DFT results

Lu2ScNi2 [R-3] by r²SCAN → net moment 0.00 μB per atom